DFT results

In4AlAs4Sb [R3m] by PET-OMat-S (machine-learned potential) -> formation energy -0.23 eV/atom
ordered YRh2Al0.5Ga1.5 [Amm2] by r²SCAN+rVV10 -> formation energy -0.90 eV/atom
ordered PtSi1.5Ge0.5 [Pm] by DFT-PBEsol -> formation energy -0.47 eV/atom
Au3Cu3As2 [Fmmm] by DFT (LDA) (remark: doubtful: it includes the strain energy of another functional's geometry) -> formation energy 0.66 eV/atom
NbK3SeTe3 [R3m] by AM05 -> formation energy -0.89 eV/atom
hexagonal Co2Ge [P63/mmc] by DFT-r2SCAN (remark: doubtful: a missing or small moment may come from starting with too little spin, or none) -> formation energy 0.11 eV/atom
InPdSb [P3m1] by OFR2 -> formation energy -0.25 eV/atom
MoTiSi4 [P4/mmm] by WC -> formation energy -0.52 eV/atom
MnCaSrSeO6 [I-4] by DFT-HSE06 (remark: not the ground state) -> formation energy -1.82 eV/atom
InBa2O3F [P4/nmm] by DFT-PBEsol -> formation energy -2.60 eV/atom
ordered Hg0.25Zn0.75Te0.25Se0.75 [Pm] by DFT-PBEsol -> formation energy -0.48 eV/atom
Ag2RhBa [R3m] by PET-MAD-S 1.6 (machine-learned potential) -> formation energy -0.13 eV/atom
Bi2ScO4F [C2/m] by SevenNet-l3i5 (machine-learned potential) -> formation energy -2.12 eV/atom
SnPtCa2 [P4/mmm] by OFR2 -> formation energy -0.76 eV/atom
Sr3Ba3Se2Te4 [C2] by DFT (LDA) (remark: doubtful: it includes the strain energy of another functional's geometry) -> formation energy -1.84 eV/atom
Mn6SSe2Te3 [Pm] by DFT-r2SCAN (remark: not the ground state) -> formation energy -0.73 eV/atom
Cs3Ta2BiO9 [P-3m1] by SCAN+rVV10 -> formation energy -2.17 eV/atom
ordered GaP0.4As0.6 [I-4m2] by vdW-DF2 -> formation energy -0.35 eV/atom
AuTi4AsO2 [P-6m2] by DFT-HSE06 (remark: doubtful: it includes the strain energy of another functional's geometry) -> formation energy -1.48 eV/atom
In3As2S [P-3m1] by DFT-r2SCAN -> formation energy -0.35 eV/atom
Y3IrZn2Al3 [P-62m] by DFT-HSE06 (remark: doubtful: it includes the strain energy of another functional's geometry) -> formation energy -0.71 eV/atom
Cs2GeCl5Br [I4mm] by PBEsol+D3 -> formation energy -1.61 eV/atom
AuCuRb2C4 [Pmmm] by PET-OMat-S (machine-learned potential) -> formation energy 0.15 eV/atom
In2STe2 [Cc] by DFT-r2SCAN -> formation energy -0.53 eV/atom